aqueous half-reaction [Cu(H2PO4)2(H2O)3] + e⁻ ⇌ [Cu(H2PO4)2(H2O)]⁻ + 2 H2O, ligand, in any protonation state: phosphate
functional: ωB97M-V/SMD//B3LYP-D4 with 12 explicit outer waters
remark: the method's mean absolute error on like measurements is 0.19 V
E°_red (vs. SHE): -0.12 V

aqueous redox couple [TiF3(OH)2]⁻/[TiF3(OH)(H2O)2]⁻, written as [TiF3(OH)2]⁻ + H2O + H⁺ + e⁻ ⇌ [TiF3(OH)(H2O)2]⁻
functional: r2SCAN-D4/SMD//B3LYP-D4 with no outer waters
remark: the same calculation in ωB97M-V/SMD missed its lab check; the method's mean absolute error on like measurements is 0.26 V
E°_red (vs. SHE): -1.07 V